formula, case, functional, ZPE correction to Ea (adsorbed state → TS) [eV], ΔZPE (separated reactants → TS) [eV], zero-point energy term in the adsorption energy of the pre-reaction complex [eV], "zero-point vibrational energy (ZPVE) correction to the reaction energy, with reactants and products at infinite separation [eV]"
"Ge(111), with one H on each top Ge atom", "etch step (*Ge)GeH2F + H2O(g) → *GeH + GeH2F(OH)(g) (H2O breaking the last Ge-Ge back bond), 1.25 nm² cell", r2SCAN+rVV10, -0.08, 0.01, 0.08, -0.02